protonolysis reaction Sn(CH3O)3Cl(g) + CH3OH(g) → Sn(CH3O)4(g) + HCl(g)
functional: PW6B95-D3(BJ)//ωB97X-D3(BJ)
ΔH_rxn at 298 K: 68.1 kJ/mol

elementary step chd* → cyclo[CH2CHCHCHCHCH]* + H* on Mo(110) with coadsorbed C6H6 at 1.7 per nm², 1.75 nm² cell, chd: 1,3-cyclohexadiene
functional: harmonic transition-state theory on RPBE//rev-vdW-DF2
remark: any barrier to entering the layer is left out; may be too fast, as any rise to the separated fragments isn't counted
log₁₀ of the reaction probability per gas-surface collision at 300 °C, without blocking by the layer: -1.6

bulk BAs (F-43m) in which 1.56% of the arsenic sites are occupied by oxygen (impurity density 5.7×10²⁰ cm⁻³), periodic doping, neutral dopants in a C2v configuration, cell held at the pristine r2SCAN size and shape, no spin-orbit interaction
functional: r2SCAN
remark: not checked against measurements; another form is close in energy, and other methods may prefer it; one dopant per cell can't show mixed charge states
host-band free-carrier count per dopant: 0.00

Al (space group Fm-3m), cleavage through a sheet of Ni on Al sites in the (111) plane, 3.63 Ni per nm² or 1 per 4 primitive cells of the plane, neutral cell, cut between atomic planes 2.30 Å apart
functional: RPBE on rescaled r2SCAN geometries
remark: not checked against measurements
energy per unit cross-sectional area to cleave into two relaxed surfaces: 1.59 J/m²

gaseous FeCp(NH2), name: amido(cyclopentadienyl)iron
functional: binary-encounter-Bethe (BEB) theory on G0W0 levels//ωB97X-D3(BJ)
remark: not checked against measurements
Maxwellian electron-impact ionization rate coefficient at Te = 2 eV: 8.6e-16 m³/s
Maxwellian electron-impact ionization rate coefficient at Te = 3 eV: 5.4e-15 m³/s
Maxwellian electron-impact ionization rate coefficient at Te = 5 eV: 2.9e-14 m³/s
Maxwellian electron-impact ionization rate coefficient at Te = 10 eV: 1.4e-13 m³/s

cubic In2O3, N_O-Mg_In complex, charge state +1, C1 symmetry
functional: HSE06 at r2SCAN's lattice
N-O bond distance at the defect site: 1.358 angstrom
average Mg–O bond length over 2 bonds to the defect Mg: 2.022 angstrom

subsurface hydrogen occupying an interstitial position in Rh(111), 1.8 H atoms/nm², lowest-energy site 2.15–4.3 Å below the surface
functional: RPBE on rescaled rev-vdW-DF2 geometries
incorporation energy of H with μ_H = ½ E(H2) (gas-phase molecule, negative if exothermic): 0.42 eV

one Cd atom on suspended single-layer 1H-WS2 with one O substituting for S on the upper side, at the saddle point for penetration through the sheet
functional: r2SCAN+rVV10
shortest Cd-W distance: 2.44 angstrom
deformation energy of the sheet: 8.43 eV

barium-doped HfO2, antipolar orthorhombic phase (Pbca), 6.25% of cation sites doped, 3.12% of oxygen sites vacant as compensation, in-plane lattice fixed to the polar phase's (001) plane at 0% biaxial strain, most stable orientation of this phase, one Hf30Ba2O62 special quasirandom structure
functional: PBEsol
remark: not checked against measurements
calculated band-gap energy (counting any defect levels): 4.07 eV

reaction SiH3N(CH3)2* → N(CH3)2* + SiH3* on Ni-terminated δ-Ni2Si(100) (axes b < a < c) precovered with 22.9 Ni per nm², lateral cell area: 1.05 nm²
functional: harmonic transition-state theory on r2SCAN+rVV10//rev-vdW-DF2
remark: the same calculation in rev-vdW-DF2 missed its lab check on clean surfaces' barriers; may include the slab's own magnetism; a pose with a barely broken bond is lower; an adsorbed state may be short-lived; it may split as it lands; may be too fast, as any rise to the separated fragments isn't counted
lg(k_fwd/s⁻¹) at 200 °C: -0.2
lg(k_fwd/s⁻¹) at 300 °C: 2.0
lg(k_fwd/s⁻¹) at 400 °C: 3.6

WC (space group P-6m2), He trapped at a vacancy of C, He next to 4 W and 1 C
functional: PBEsol on rescaled r2SCAN geometries
remark: not checked against measurements
interstitial He–vacancy binding energy without zero-point correction (positive = attractive): 1.62 eV
trapping energy of interstitial helium at the vacancy (positive if trapping is favourable, including r2SCAN zero-point energy): 1.66 eV

bare Ta(110), reaction H2O → OH* + H* (dissociative adsorption), 1.23 nm² cell
functional: r2SCAN+rVV10
d(H–O) at the TS (bond cleaved): 1.09 angstrom
lower bound on the imaginary vibrational wavenumber of the transition state: 480 cm⁻¹

Hf(OiPr)4 adsorbed on Si0.5Ge0.5(100)-(2×1), with one H on each dimer atom, coverage 0.41 per nm², reacted: its Hf on 1 Ge, 1 of its O on 1 Si, inserted into a surface bond, and in the surface 1 Ge-Si bond opened
functional: ωB97M-V//r2SCAN+rVV10
remark: not checked against measurements; one random arrangement of the alloy; counts from the monomer, though the vapour can be largely dimers; other products may be lower
energy of reactive adsorption from the gas phase, negative for exothermic adsorption: -1.12 eV

added Re atom in a-TiSi, optimized from starting points in the largest free-volume pockets, avg. over sites
functional: r2SCAN
remark: a learned potential made the glass
Bader effective charge of Re at the easiest hop's saddle, positive for electron loss: -1.23 e
Bader atomic volume of Re at the saddle point of the lowest-barrier jump: 21.7 Å^3
magnetic moment on Re at the transition state for the lowest-energy-barrier hop: 0 μ_B
nearest-neighbour distance of Re at the saddle point of the lowest-barrier hop: 2.38 angstrom

bulk GaAs (F-43m) in which 1.56% of the gallium sites are occupied by hafnium (impurity density 3.4×10²⁰ cm⁻³), neutral dopants arranged periodically, fixed undoped r2SCAN cell, without spin-orbit interaction
functional: LAK on r2SCAN geometries
remark: not checked against measurements
fraction of the conduction band edge state on hafnium: 0.1 %
exchange splitting of the conduction band minimum (minority minus majority spin): 0.003 eV

first intermediate for Si-Ge bond breaking with aqueous OH⁻ as the etching species (SiGe represented by the Si(GeH3)(OH)2-GeH3 cluster), no further explicit waters, etchant at 1 mol/L, associative path; at this point: adduct
functional: ωB97M-V/SMD//B3LYP-D4
Wiberg index of the scissile Si–Ge bond to the leaving group: 0.60
IAO charge on the central Si atom: 1.38 e
IAO charge on the leaving Ge: -0.10 e

TiB2 (space group P6/mmm), Re_Ti, chemical-potential range limited by precipitation of the pure elements or by vacancies forming spontaneously, without other compounds as competing phases
functional: r2SCAN
remark: not checked against measurements; may not be converged with the cell's size
Re impurity formation energy in the Ti-rich limit, referenced to bulk Re: 3.31 eV
Re impurity formation energy in the B-rich limit, referenced to bulk Re: -0.06 eV

hydrogen interstitial in a-Ga2O3, independent structural model 4 with 180 atoms
functional: HSE06 + transition-state theory with r2SCAN prefactors
remark: a learned potential made the glass; the activation energy is too high, to judge by measurements
log10 D (cm²/s) at 100 °C, EF at the CBM, with trapping in charge state -1: -19.8
log10 D (cm²/s) at 200 °C, EF at the CBM, with trapping in charge state -1: -15.9
log10 D (cm²/s) at 300 °C, EF at the CBM, with trapping in charge state -1: -13.3
log10 D (cm²/s) at 400 °C, EF at the CBM, with trapping in charge state -1: -11.5

non-crystalline In-Zn oxide of metal composition In:Zn = 2:1, O atom (bonded to 4 In; 3.10 Å from the defect) at an O vacancy (charge +2; the missing O was bonded to 3 In; nearest metals In at 2.0 Å, In at 2.3 Å, Zn at 3.3 Å, In at 3.3 Å and In at 3.6 Å)
functional: r2SCAN
remark: not checked against measurements; a learned potential made the glass; the structure isn't a minimum in HSE06; includes a lasting rearrangement of the glass; without the cell's charged background, about 0.2 eV higher per unit of positive charge; with the core hole its sign may differ
O 1s binding energy shift without final-state effects, relative to the O average in the defect-free film: 0.35 eV
O 1s BE shift (initial state only, same atom, defective minus pristine): 0.15 eV

reaction 1/3 ScSi(s) + SiH3Cl(g) → 1/3 ScCl3(s) + 4/3 Si(s) + 3/2 H2(g)
functional: RPBE//rev-vdW-DF2
remark: not checked against measurements
ΔE_elec of reaction: -0.63 eV
Gibbs reaction energy at 200 °C, all gases at 1 bar each: -0.74 eV
Gibbs reaction energy at 300 °C, all gases at 1 bar each: -0.75 eV
Gibbs reaction energy at 400 °C, all gases at 1 bar each: -0.77 eV

amorphous In-Ga-Zn-O (In:Ga:Zn = 3:1:2), mean spectrum of 8 random O atoms, pristine, quenched model 5, 1 eV broadening, energies calibrated against the measured ZnO peak
functional: r2SCAN with a full core hole
remark: not checked against measurements; a learned potential made the glass
height of the only peak in the O K-edge absorption cross-section: 0.93 Mb

Ni(Me-amd)2 adsorbed on Ni/Si-terminated NiSi(111) precovered with 5.2 Cl per nm², 1.54 nm² cell, Me-amd: N,N'-dimethylacetamidinate
functional: r2SCAN+rVV10//rev-vdW-DF2
remark: the same calculation in rev-vdW-DF2 missed its lab check on clean surfaces; the layer rearranges into a higher form than its reference, and a lower one may exist; the search may have missed a lower arrangement of the layer
adsorption energy E_ads (negative = bound): -4.27 eV
shift in adsorption energy vs. the clean surface (positive if weaker): 1.07 eV

rock-salt MgO, N_O-Ga_Mg complex, charge +1, spin 1/2, about C2v symmetry, nucleus: O with 6 Mg at 2.10 to 2.14 Å, 2.92 Å from the atom with the most spin, mean of 2 alike
functional: HSE06
Np↑ − Np↓ in the atom's PAW sphere: 0.042 electrons

AlTi (space group P4/mmm), Ar bound to the Ti vacancy
functional: r2SCAN
remark: not checked against measurements; run without spin, though r2SCAN would give the crystal moments
log₁₀ cv for 50% Ar trapping at 100 °C (cv in vacancies per host atom): -57.8
log₁₀ cv for 50% Ar trapping at 400 °C (cv in vacancies per host atom): -32.5
log₁₀ cv for 50% Ar trapping at 800 °C (cv in vacancies per host atom): -20.7